Computed values

crystal, space group, case, functional, distance between Mg and its 4 nearest As neighbours [Å]
zinc-blende indium arsenide, F-43m, "substitutional Mg impurity at the In site (Mg_In), q = -1", r2SCAN, 2.60